DFT results

rev-vdW-DF2//r2SCAN+rVV10 run on MeNH2 adsorbed on bare monoclinic HfO2(-111), coverage 0.76 per nm², intact finished: adsorption energy (negative if bound) = -1.44 eV